Formula; Symmetry; Case; Functional; Remark; Work function [eV]
Ta4GaGeC2 (11-20) surface; P-6m2; 6.3 Å thin film; PBEsol; -; 4.04
Ti5WRu6; -; (001)-oriented slab, parent-cubic {110} orientation, thickness of about 13 Å, with replacement of the outermost ruthenium by aluminum; r²SCAN; -; 4.56
Ti6Ga2O (111) surface; Fm-3m; 13.9 Å thin film; SG4; -; 4.19
BaRhIrSn2 (100) surface; I-4m2; 4.4 Å thin film; PBEsol; -; 3.73
Ti3WAl2C2 (11-20) surface; P3m1; 4.5 Å thin film; PBEsol; -; 3.81
Ti3Mo2Pt (010) surface; Cmmm; 19.9 Å thin film; r²SCAN; -; 4.30
ZrAu2; -; (100)-oriented slab, thickness: approx. 7 Å; r²SCAN; -; 4.07
ScRh6Ga5 (010) surface; Cmmm; 19.2 Å thin film; PBEsol; -; 5.01
SrCrNiP2 (100) surface; I-4m2; 15.2 Å thin film; PBEsol; doubtful; 3.95
NbMo2 (001) surface; I4/mmm; 4.8 Å thin film; LDA; -; 4.10
TaCoNi2; I-4m2; (100) surface, 5.4 Å film; PBEsol; -; 4.56
La6ZnBi2 (10-10) surface; P-62m; 7.5 Å thin film; r²SCAN; -; 2.58
Ta2PtPd4 (100) surface; C2/m; 8.9 Å thin film; r²SCAN; -; 4.49
Ca6PdBi2; -; (10-10)-oriented slab, roughly 7 angstroms thick, using the ordered phase's crystallographic axes, outermost calcium atoms replaced by strontium; TM; -; 2.70
PdAuBi6 (11-20) surface; R-3; 10.5 Å thin film; HISS; -; 4.20
Ag4Cu; -; (001) film, about 11 Å thick ({103} on the underlying tetragonal axes), with Au for the outermost Ag; HISS; doubtful; 4.75
AuZn2Ga (110) surface; P4/mmm; 7.4 Å thin film; vdW-DF2; -; 4.40
Li2AuSn2 (001) surface; I41/amd; 4.9 Å thin film; HSE06; -; 3.38
BaAuGa2 (001) surface; Cmcm; 14.4 Å thin film; r2SCAN+SOC; -; 3.13
PtNiCu2Al6; Cm; (010) surface, 8.3 Å film; HSE06; -; 4.78
Cs2NaTiF6 (110) surface; Fm-3m; 6.2 Å thin film; LDA; -; 1.97
Zr2Ni4ZnAl (10-10) surface; P-3m1; 10.5 Å thin film; HSE06; -; 3.63
V2MoMn (110) surface; Fm-3m; 4.2 Å thin film; PBEsol; -; 4.54
LaTa2Fe3 (110) surface; P4/mmm; 4.3 Å thin film; r²SCAN; -; 3.38